Calculated properties

Within PBEsol on HSE06 geometries, the point defect Agᵢ in sapphire (alumina) (charge +2, spin 1/2, about Ci symmetry, nucleus: Al with 6 O at 1.82 to 1.99 Å, 3.71 Å from the atom with the most spin, mean of 2 alike) is found to have an aluminum-27 nuclear quadrupole coupling eQV_zz/h of -2.88 MHz and an atomic spin population (Voronoi partitioning) of 0.003 electrons. Ca on Al's site in wurtzite AlN (space group P63mc) (charge 0, spin 1/2, about Cs symmetry, nucleus: Al with 4 N at 1.88 to 1.90 Å, 3.27 Å from the atom with the most spin) was studied in PBEsol on HSE06 geometries, where its aluminum-27 nuclear quadrupole coupling eQV_zz/h equals 1.73 MHz and its atomic spin population (Voronoi partitioning) equals 0.000 electrons.